Computed values

DFT-PBE gives CeRu3Al2 (space group P6/mmm, No. 191) a calculated band gap of 0.00 eV.

DFT-HSE06 gives Pd2Se3S (space group P-3m1) a calculated band gap of 0.00 eV.

r2SCAN+rVV10 predicts that Rb2CuRhCl6 (space group Fm-3m, No. 225) has a calculated band gap of 0.57 eV.

DFT-HSE06 predicts that KRhTlH7 (space group Cm) has a calculated band gap of 3.26 eV.

DFT-HSE06 gives Rb2SnI4 (space group Cmce, No. 64) a calculated band gap of 1.52 eV.

DFT-r2SCAN gives yttrium(III) selenide (space group Pnma, No. 62) (NSP calculation) a calculated band gap of 0.76 eV.

DFT-PBE gives BaRu5P3 (space group Cmcm, No. 63) a calculated band gap of 0.00 eV.

DD-r2SCANH predicts that MgHPO4 (space group P21, No. 4) has a calculated band gap of 10.13 eV.

DFT-HSE06 gives Cs3AuSn4 (space group R3m, No. 160) a calculated band gap of 1.41 eV.

DFT-r2SCAN predicts that Co2Mn3O8 (space group R-3m, No. 166) has a calculated band gap of 0.27 eV.

DFT-HSE06 predicts that K2InCl4F (space group P4/mmm, No. 123) has a calculated band gap of 4.86 eV.

DFT-HSE06 predicts that UCI (space group C2/m) has a calculated band gap of 0.17 eV.